According to r2SCAN, Pt4Sc3Ca (P4/mmm) has a volume of 18.4 Å³/atom.
At the r2SCAN level, IrY2Li (Fm-3m) shows a volume of 21.0 Å³/atom.